First-principles data

r2SCAN+U run on BeFe2PaO6 (P1) finished: magnetic moment = 0.00 μB per atom
r2SCAN run on Mn3V3Se8 (R-3m) finished: magnetic moment = 1.43 μB per atom
r2SCAN run on CaCuO2 (P4/mmm) finished: magnetic moment = 0.00 μB per atom
r2SCAN run on KAgPd2F8 (P2/m) finished: magnetic moment = 0.00 μB per atom
r2SCAN run on tetragonal Pt2EuSi2 (P4/nmm) finished: magnetic moment = 0.00 μB per atom
r2SCAN run on tetragonal Pt12Fe3Cr (P4/mmm) finished: magnetic moment = 0.00 μB per atom
r2SCAN+rVV10 run on monoclinic C8H14CuO12 (P21) finished: magnetic moment = 0.03 μB per atom
r2SCAN run on rhombohedral GaIn2CoLa6 (R-3) finished: magnetic moment = 0.00 μB per atom